Calculated properties

CuAu-I-type GaSb₀.₅As₀.₅, arsenic-site tellurium, substituted fraction x = 1/8
functional: GGA-PBE
computed HOMO-LUMO gap: 0.000 eV

Cr3Si-type OsMo₃, neutral osmium-on-molybdenum antisite, periodic cell with 32 atoms
functional: r2SCAN+D3(BJ)-ATM
density of states N(E) averaged over approximately EF ± 0.4 eV: 0.904 states/eV per atom